Computed values

Crystal & Space group & Case & Functional & Result \\
\hline
Cd4HgZnTe6 & P3m1 & +3% uniaxial strain along [0001], other dimensions held & HSE06 & theoretical band gap 0.9 eV \\
TaMo3Ru10Co2 & I4/mmm & at 7.5 GPa & N12 & density of states within about 0.4 eV of the Fermi level 0.988 states/eV per atom \\